Simulation summary

## initially bare AlN(10-10), after adsorbing 6.5 Cl per nm², 0.93 nm² cell
r2SCAN+rVV10 results
remark: a rebuilt layer, which a real surface needn't reach
mean Bader charge of added Cl bonded to 1 Al: -0.83 e
mean Cl-Al bond distance for added Cl coordinated to 1 Al: 2.136 Å